- bare WC(0001), ending in W, tricarbonyl(trimethylenemethane)ruthenium adsorbed on a full inhibitor layer of aniline (bound by aniline → C6H6N* + ½ H2; 3.4 per nm²), less one molecule per cell,, 0.88 nm² cell: rev-vdW-DF2//r2SCAN+rVV10 (remark: not checked against measurements; the layer has a lower form) molecular adsorption energy (negative if bound) -1.60 eV
- amorphous Si₃N₄ bearing 4.3 fluorine atoms and 4.3 NH groups per square nanometer, reaction N-H* + Hf(OtBu)4 → N-Hf(OtBu)3* + tBuOH (Hf(OtBu)4 = tetrakis(tert-butoxo)hafnium), lateral cell area 1.16 nm², under 10 Pa of gas: transition-state theory on r2SCAN+rVV10 (remark: this method missed its lab check on sticking probabilities; crowded by its periodic images; its edge-sharing tetrahedra may be unusually reactive; one patch of a glass that a learned potential made; the slab has a lower form) Arrhenius activation energy of the reaction from the adsorbed state (250 °C) 0.59 eV, log10 of the prefactor of the reaction from the adsorbed state in s⁻¹ (250 °C) 11.3, log10 of the rate constant of the reaction from the adsorbed state in s⁻¹ (250 °C) 5.7, log10 of the reverse rate constant in s⁻¹ (250 °C) 6.7, log10 of the reaction probability per collision (250 °C) -3.9
- amorphous WO₃ with 4.1 OH/nm² (model of the native oxide on W), reaction O-H* + Mo(PhEt)2 → O-Mo(PhEt)(PhEt·H)* (Mo(PhEt)2 = bis(ethylbenzene)molybdenum), lateral cell area 1.46 nm², under 10 Pa of gas: transition-state theory on optB88-vdW//r2SCAN+rVV10 (remark: r2SCAN+rVV10 missed its lab check on sticking probabilities; a lower path may exist; a spin crossing wasn't calculated; an electron probably moves on adsorption; one patch of a glass that a learned potential made; the adsorbed molecule is an ion; the path runs on past a lower product; the path was followed in a higher electronic state; the product can fall back, so it assumes a further step that takes 1 s; with estimated vibrations) log10 of the net rate per site in s⁻¹, ignoring competing reactions (150 °C) -7.7, log10 of the net rate per site in s⁻¹, ignoring competing reactions (250 °C) -6.6, log10 of the net rate per site in s⁻¹, ignoring competing reactions (350 °C) -6.2, log10 of the net rate per site in s⁻¹, ignoring competing reactions (450 °C) -7.3
- Ru(0001) surface covered by a quarter monolayer of oxygen on hcp sites in a (2×2) pattern, reaction [C6H6N]* + MoO2Cl2 → Cl* + [C6H6N]MoO2Cl* at a full inhibitor layer of aniline (bound by aniline → C6H6N* + ½ H2; 4.0 per nm²), lateral cell area 1.76 nm², under 10 Pa of gas: transition-state theory on optB88-vdW//r2SCAN+rVV10 (remark: not checked against measurements; from a constrained structure, not a true saddle; the product can fall back, so it assumes a further step that takes 1 s; with estimated vibrations) log10 of the net rate per site in s⁻¹, ignoring competing reactions (250 °C) -19.3, log10 of the net rate per site in s⁻¹, ignoring competing reactions (400 °C) -18.0, log10 of the net rate per site in s⁻¹, ignoring competing reactions (550 °C) -17.1